Simulation summary

Formula	Symmetry	Theory	Theoretical band gap [eV]
AgGePS	No. 29	r2SCAN+rVV10	1.15
Bi10Mo3O24	No. 5	DD-r2SCANH with spin-orbit coupling	4.21
Ca11MgO16Sr4	No. 139	r2SCAN0	6.17
Mg15S8Se8Zn	No. 42	r2SCANh	3.93
Ac3Ga4Pt4	No. 71	r²SCAN	0.00
Cs8CuAu8I16Br7	P1	HSE	0.56
Hf12Sn3IrO32	C2	HSE	1.99
O64SbSc31	No. 8	HSE	3.63